* 2H-AlN, Ca_Al-V_Al associate, total magnetization (μB): 2 for q = -2, 1 for q = -3, metastable minimum for q = -2: r²SCAN (remark: the pair isn't bound at some charges; such barriers missed their lab check, and real ones can be far lower) Marcus-theory energy barrier to electron capture, initial charge -2 2.31 eV, non-radiative hole-capture barrier by Marcus theory, starting from charge state -3 1.19 eV
* rutile TiO2 [P42/mnm], Ni on Ti's site, net spin 0 μB at charge 0 and 1 μB at charge -1: DD-r²SCAN (remark: the same atoms are lower as another defect; the spin is unsure; a lower electronic state was found; depends on the cell's size; such barriers missed their lab check, and real ones can be far lower) Marcus-theory energy barrier to electron capture, initial charge 0 0.90 eV
* monoclinic ZrO2, point defect As_O, 3-coordinate O site, mean O–Zr bond length 2.09 Å, spin-only moments 0 μB (charge +7) and 1 μB (charge +6): r²SCAN (remark: it has rearranged away from the named sites; one charge is never the lowest (negative U); an unsure charge correction; the carrier changes its orbital on the way; such barriers missed their lab check, and real ones can be far lower) Marcus-theory energy barrier to electron capture, initial charge +7 0.08 eV
* monoclinic HfO2 [P21/c, monoclinic], Sc_Hf-Cu_i associate, total magnetization (μB): 0 for q = 0, 1 for q = -1, metastable minimum for q = 0: r²SCAN (remark: one charge is never the lowest (negative U); the host also self-traps holes; from an extrapolated curve; such barriers missed their lab check, and real ones can be far lower) non-radiative hole-capture barrier by Marcus theory, starting from charge state -1 2.41 eV
* HfZrO4 [Pc, monoclinic], point defect O_i, total magnetization (μB): 0 for q = +2, 1 for q = +1, metastable minimum for q = +1: HSE (remark: one charge is never the lowest (negative U); the carrier changes its orbital on the way; the host also self-traps holes; from an extrapolated curve; such barriers missed their lab check, and real ones can be far lower) non-radiative hole-capture barrier by Marcus theory, starting from charge state +1 0.22 eV
* wurtzite GaN [P63mc, hexagonal], Cd_Ga-V_Ga associate, μ_tot(q = -1) = 3 μB, μ_tot(q = -2) = 2 μB: HISS (remark: the spin is unsure; the pair isn't bound at some charges; such barriers missed their lab check, and real ones can be far lower) Marcus-theory energy barrier to electron capture, initial charge -1 0.51 eV, non-radiative hole-capture barrier by Marcus theory, starting from charge state -2 0.73 eV
* 4H-SiC, N_C-O_C associate, both defect sites at hexagonal (h) C positions, net magnetization 1 μB in charge state +2 and 0 μB in charge state +1, with charge state +1 in a metastable structure: DD-r²SCAN (remark: the pair isn't bound at some charges; other motions may carry the capture; such barriers missed their lab check, and real ones can be far lower) Marcus-theory energy barrier to electron capture, initial charge +2 0.10 eV
* diamond cubic Si, Sb_Si-Si_i associate, m = 0 μB (q = +1) and 1 μB (q = 0), metastable geometry for q = +1 and 0: HISS (remark: such barriers missed their lab check, and real ones can be far lower) Marcus-theory energy barrier to electron capture, initial charge +1 0.15 eV
* monoclinic Ga2O3, Ti_Ga-V_O associate, Ga site with 6 O neighbours at a mean 2.00 Å and O site with 3 Ga neighbours at a mean 1.87 Å, magnetic moment 0 μ_B at q = +1 and 1 μ_B at q = 0: r²SCAN (remark: the pair isn't bound at some charges; the host also self-traps holes; from an extrapolated curve; such barriers missed their lab check, and real ones can be far lower) non-radiative hole-capture barrier by Marcus theory, starting from charge state 0 0.75 eV
* cubic In2O3, point defect Rh_In, 6-coordinate In site, mean In–O bond length 2.18 Å, spin-only moments 2 μB (charge +2) and 1 μB (charge +1): DD-r²SCAN (remark: the carrier changes its orbital on the way; the host also self-traps holes; such barriers missed their lab check, and real ones can be far lower) non-radiative hole-capture barrier by Marcus theory, starting from charge state +1 0.00 eV